Computed values

We ran PET-MAD-S 1.6 (machine-learned potential) on Ag2CdZrS4 (space group I-42m) (-1% biaxial strain in the (100) plane) (remark: without LO-TO splitting) and found that its highest Γ-point phonon frequency is 364 cm^-1. We ran r2SCAN on In2SnBi2 (space group C2/m, No. 12) (remark: without LO-TO splitting) and found that its highest Γ-point phonon frequency is 110 cm^-1.